Computed values

With RPBE on r²SCAN geometries, we obtain for Re replacing Si in NbSi2 in P6222 (element-rich limits at μ_i = μ_i(pure element) or where a vacancy formation energy reaches zero, other compounds neglected) (remark: not checked against measurements) a solution energy of Re under Nb-rich conditions, relative to bulk Re of 1.62 eV and a solution energy of Re under Si-rich conditions, relative to bulk Re of 2.41 eV.

With r²SCAN on HSE06 geometries, we obtain for the Zn-Ca pair (Zn_{Al}–Ca_{Al}) in AlN (charge -1, spin 1/2, about Cs symmetry, nucleus: Ca with 5 N at 2.18 to 2.89 Å, part of the defect, 2.19 Å from the atom with the most spin) a calcium-43 NQCC of -2.14 MHz and a site spin magnetisation (Voronoi-cell integration) of 0.040 electrons.

Calculations on heavily doped AlSb (F-43m) with 1.56% substitution of Al by C ([C] = 2.7×10²⁰ cm⁻³) (neutral dopants in a periodic supercell, lattice constants fixed at the undoped r2SCAN+rVV10 values, without SOC) with DFT (r2SCAN) (remark: not checked against measurements) yield a calculated doping-induced change in the separation of the host-like conduction and valence band edges of -0.011 eV.

Calculations on H_i in a-SnO2 with hybrid DFT (HSE06) (remark: a learned potential made the glass; not checked against measurements; some of its traps are shallow in r2SCAN, and may ionise in a larger cell) yield an inter-site SD of the energy change on going from the hydride to a hydroxyl beside two trapped electrons at net charge -1 of 0.48 eV.

Calculations on a 6-atom Ru cluster on α-cristobalite SiO2(101) with 4.9 Cl per nm² (lowest form found, unreacted with the surface) with HSE06+D3(BJ)//r²SCAN+rVV10 (remark: the same calculation in r2SCAN+rVV10 missed its lab check; may include a change of the surface itself; rests on an intact structure that is metastable against reacting with the surface) yield an average adatom–adatom binding energy per atom of the cluster, isolated-adatom reference (positive = attractive) of 2.18 eV, an average energy per atom needed to remove all atoms of the cluster from the surface to vacuum as free atoms of 2.96 eV and an energy to split into supported clusters of 4 and 2 atoms of 5.08 eV.

Calculations on an intermediate of the gas-phase ligand exchange ScCp2Cl + Al(CH3)3 → Sc(CH3)CpCl + Al(CH3)2Cp (singlet state, old and new bonds both present) with PBE0-D3(BJ)//ωB97X-D3(BJ) (remark: not checked against measurements) yield a H_rel (298 K, separated reactants as zero) of -36.7 kJ mol⁻¹.

Calculations on an O atom (bonded to 3 Ga and 1 Zn; 2.94 Å from the defect) at an O vacancy (charge +2; the missing O was bonded to 2 Ga and 1 Zn; nearest metals Ga at 2.3 Å, Zn at 2.4 Å, Ga at 2.6 Å, Ga at 3.5 Å and Ga at 3.6 Å) in amorphous multicomponent oxide with In, Ga and Zn cations in a mole ratio of 1:4:1 with DFT (r2SCAN) (remark: such values missed their lab check; a learned potential made the glass) yield an electric quadrupole coupling constant C_Q of the O-17 nucleus of 4.44 MHz and an EFG asymmetry parameter η of 0.81.

With rev-vdW-DF2, we obtain for the CH3CH2CH3* → CH3CHCH3* + H* step on a θ-CuAl2(101) slab with mixed Al/Cu termination a C-H bond length in the transition state (breaking bond) of 1.69 Å, an imaginary frequency of the transition state (magnitude, rigid slab) of 809 1/cm, a net Bader charge on the adsorbate in the activated complex of -0.55 e and a ZPVE correction to the forward barrier height of -0.19 eV.

Calculations on a near-interface In vacancy at HfO2 on In-terminated InAs(001) (6.7 Å into the InAs from interface 2, the lower cation-terminated (001) face of InAs against HfO2, at a site bonded to 4 As) with hybrid DFT (HSE06) (remark: one site in one model; one charge is only metastable; the defect moves or rebonds away from this site; this method missed its lab check; includes rebonding) yield a ΔQ (+1/-3) of 25.7 amu^½ Å.

With r²SCAN+rVV10//rev-vdW-DF2, we obtain for the reaction SiH3N(CH3)2* → N(CH3)2* + SiH3* on Mo(111) (remark: the same calculation in rev-vdW-DF2 missed its lab check; it probably has a faster way to split; no saddle was found on the path) an E_max(proposed path) − E(adsorbed reactant) of 0.14 eV and a maximum energy along the proposed reaction path, relative to the gas-phase reactant of -2.42 eV.

Calculations on the gas-phase ligand exchange NbBr5 + SiH(CH3)3 → NbHBr4 + SiBr(CH3)3 with ωB97X-D3(BJ) yield a length of the reacting Nb–Br bond in the first reactant of 2.45 Å, a Mayer's bond order for the reacting niobium-bromine bond in the first-listed reactant of 1.16, a Hirshfeld charge q_Nb in reactant 1 of 0.61 e, a second reactant's reacting Si–H bond length of 1.49 Å, a MBO(Si–H) for the reacting bond in the second reactant of 0.94 and a Hirshfeld charge of the silicon atom in the second reactant of 0.36 e.

Calculations on Ag replacing Mg in MgO (charge 0, spin 1/2, about D4h symmetry, nucleus: Mg with 6 O at 2.09 to 2.13 Å, 2.99 Å from the atom with the most spin, mean of 8 alike) with hybrid DFT (HSE06) yield a ²⁵Mg NQCC of 1.72 MHz, an EFG asymmetry parameter η of 0.23 and a site spin magnetisation (Voronoi-cell integration) of -0.002 electrons.

Calculations on Ge replacing Hf in HfSiO4 in I41/amd (total magnetization (μB): 0 for q = 0, 1 for q = -1) with HISS (remark: one charge is never the lowest (negative U); such barriers missed their lab check, and real ones can be far lower) yield a Marcus barrier for electron capture in charge state 0 of 0.35 eV, a classical barrier for hole capture at charge state -1 (configuration-coordinate diagram) of 2.37 eV and a nonradiative hole capture barrier in the Marcus approximation, charge state -1 before capture of 1.13 eV.

Calculations on an orthorhombic (Pca2_1) ZrO2(001) ferroelectric capacitor with W(110) electrodes at zero bias (single-domain, abrupt, 8 cation planes, bcc W strained to the film, polarization zero at cubic fluorite, top interface: 1/2 O out and 1/2 F in per outermost cation, polarization pointing at the top interface) with TASK on r²SCAN+rVV10 geometries (remark: not checked against measurements) yield an electron barrier shift ΔΦ_e at the upper interface (nonstoichiometric minus stoichiometric) of -0.40 eV.

With PBEsol ΔSCF on HSE06 geometries, we obtain for a Si atom (bonded to 3 Si at 2.37 to 2.38 Å; 3.8 Å from the defect's centre; 1.7 Å into the Si0.75Ge0.25 from the interface) at a Si vacancy (charge 0; 2.0 Å into the Si0.75Ge0.25 from the interface) in a stack of SiO2 on (001)-oriented Si0.75Ge0.25 strained to match the silicon lattice (remark: atoms' shifts narrowly missed their lab check; one small model of the interface; the alloy is an ordered stand-in; atoms move off their sites; the frozen core made Si's shifts 12% too large in test molecules) a defect-induced shift in the Si 2p binding energy of the same atom of -0.64 eV, a Si 2p ΔBE, initial-state part (with defect minus without, same atom) of -0.48 eV and a final-state contribution to the Si 2p core-level shift relative to the same atom without the defect of -0.16 eV.

Calculations on a free-standing (001) film of 10 cation layers cut from α-PbO2-type (Pbcn) GeO2 (indexed on a 4.3 × 5.3 × 4.8 Å cell, bare) with one-shot HSE06 on r²SCAN+rVV10 orbitals and geometries (remark: this method missed its lab check; the k-mesh can miss a band edge) yield a bulk-referenced ionization potential (average of the two surfaces) of 9.93 eV.

Calculations on Br bound to the Al vacancy in RhAl in Pm-3m with RPBE on rescaled r²SCAN geometries (remark: not checked against measurements; the small cell strains the interstitial, raising its energy) yield a common logarithm of the vacancy content per matrix atom that puts half of the Br in Br–vacancy complexes at 100 °C of -72.0, a common logarithm of the vacancy content per matrix atom that puts half of the Br in Br–vacancy complexes at 400 °C of -39.9 and a common logarithm of the vacancy content per matrix atom that puts half of the Br in Br–vacancy complexes at 800 °C of -25.0.

Calculations on the reaction of Si(NHSiH3)2(OH)-NHSiH3 (cluster model of silicon nitride) with HO2⁻ in water that cleaves the Si-N bond of the cluster while leaving the O-O bond of HO2⁻ intact (3 additional explicit water molecules, 1 M etchant, associative mechanism) with ωB97M-V/C-PCM//B3LYP-D4 (remark: this method missed its lab check; ωB97M-V's Si-N barriers are far below those from measured etch rates) yield a largest free energy barrier at 25 °C measured from the reactants or any preceding minimum of 59.2 kJ mol⁻¹ and a lg(k/s⁻¹) per bond from Eyring theory at 25 °C and c(etchant) = 1 mol/L of 2.4.

Calculations on a single Fe adatom on Rh(110) with transition-state theory on PBEsol (remark: the same calculation in r2SCAN+rVV10 missed its lab check on barriers; the prefactor is assumed, and may be tenfold off) yield a per-path rate constant for adatom exchange with a surface atom at 25 °C of 0.052 s⁻¹, a per-path rate constant for adatom exchange with a surface atom at 100 °C of 29 s⁻¹, a per-path rate constant for adatom exchange with a surface atom at 250 °C of 40000 s⁻¹ and a per-path rate constant for adatom exchange with a surface atom at 400 °C of 2.2e+06 s⁻¹.

With HSE06-D3(BJ)//r²SCAN+rVV10, we obtain for the reaction O-Hf(NEtMe)3* + O → O-HfO(NEtMe)2* + NEtMe (ligand's substitution by a radical; following O-H* + Hf(NEtMe)4 → O-Hf(NEtMe)3* + HNEtMe; the grafted Hf is bonded to two O of the surface) on monoclinic HfO2(-111) with hydroxyl coverages of 2.3 OH/nm² (terminal) and 2.3 OH/nm² (bridging) (in-plane supercell area 1.31 nm²) (remark: not checked against measurements; an electron probably moves on adsorption; its electronic state is in doubt; the surface has already gained unpaired spins) a ΔE_ads before reaction (negative if bound) of -1.52 eV.

With HSE06+rVV10 on r²SCAN+rVV10 geometries, we obtain for lone lead atom on a free-standing one-layer 1H-MoS2 membrane with a small pore of two neighbouring missing S columns (remark: the same calculation in r2SCAN+rVV10 missed its lab check) an adsorption energy at the most stable site, relative to the isolated atom (positive = bound) of 3.91 eV, an E_TS − E_free atom for penetration through the sheet of -1.22 eV, a ΔE_min (ref. adatom on pristine sheet) of -2.81 eV and a transition-state energy for passing through the sheet, relative to an adatom on the pristine sheet of -0.11 eV.

Calculations on the reaction Al(CF3COO)2* + F* + CF3COOH(g) → Al(CF3COO)3* + HF(g) at the added Al atom (originally bonded to 5 F) on α-AlF3(01-12) with a single AlF3 ad-unit (1.92 nm² slab cell) with rev-vdW-DF2//r²SCAN+rVV10 (remark: not checked against measurements; a state may be metastable) yield a reaction energy of the ligand's uptake of 0.14 eV.

Calculations on a PKA on the S sublattice of MoS2 (2H polytype (3 Mo neighbours), 150-atom box at 0 K on the r2SCAN+rVV10 lattice, knock-on aimed ~3° off one bond, into its partner, 3° from head-on at a bonded neighbour, 47° from the c axis, clearing the Mo atom 2.4 Å ahead by 0.1 Å, single 24.8 eV knock-on run) with HSE06 on r²SCAN geometries (remark: not checked against measurements) yield a max. PE over trajectory frames (perfect lattice taken as zero) of 19.76 eV.

Calculations on Ga on Si's site next to interstitial Fe in diamond cubic Si in Fd-3m (in its lowest form at each charge) with hybrid DFT (HSE06) yield a change in defect formation energy at -1.5% volumetric strain under hydrostatic deformation, charge state +1, Fermi level at the VBM of 94 meV, a change in defect formation energy at +1.5% volumetric strain under hydrostatic deformation, charge state +1, Fermi level at the VBM of -91 meV, a ΔE_f at -2% biaxial strain in the (001) plane, lowest-energy defect orientation, q = +1, E_F = E_VBM of 241 meV, a ΔE_f at +2% biaxial strain in the (001) plane, lowest-energy defect orientation, q = +1, E_F = E_VBM of 6 meV, a formation enthalpy change of the defect in charge state +1 with uniaxial loading along [110] to -1% strain, preferred orientation, Fermi energy at the valence-band edge of 97 meV and a formation enthalpy change of the defect in charge state +1 with uniaxial loading along [110] to +1% strain, preferred orientation, Fermi energy at the valence-band edge of -6 meV.